Computed values

[PBEsol] Li2CdSiS2Se2 in C2: electron effective mass = 0.22 m_e
[PBEsol] Ga2AlB2N5 in R3m: electron effective mass = 0.53 m_e
[rVV10] CH7P7O4 in Pc, at 3 GPa (remark: doubtful): electron effective mass = 1.99 m_e
[TASK] Mg2In2O5 in P6_3/mmc: electron effective mass = 0.34 m_e
[HSE06] Cd4ZnSe5 in I-4, -3.6% biaxial strain in the (001) plane, other dimensions held: electron effective mass = 0.12 m_e
[mTASK] ScCsSe2O8 in P-3m1, in the ScTlSe2O8 lattice: electron effective mass = 1.14 m_e
[PBEsol] strontium trisulfide (SrS3) in Aea2, -2.4% (001) biaxial strain (remark: doubtful: two programs disagree under PBEsol): electron effective mass = 0.65 m_e
[r²SCAN+rVV10] zirconium(IV) molybdate (ZrMo2O8) in P-3m1, at 4.5 GPa: electron effective mass = 0.86 m_e
[rev-vdW-DF2] 3R-tungsten(IV) sulfide, applied [1-100]–[11-20] shear of +4.5% (remark: doubtful): electron effective mass = 0.57 m_e
[GLLB-SC] MgPbP2 in I-42d, +1.6% axial strain in the [001] direction: electron effective mass = 0.12 m_e
[r²SCAN] trifluoroarsine (AsF3) in P6_3/mmc: electron effective mass = 1.58 m_e
[r²SCAN] AgLi2IrH6 in P-3m1: electron effective mass = 0.49 m_e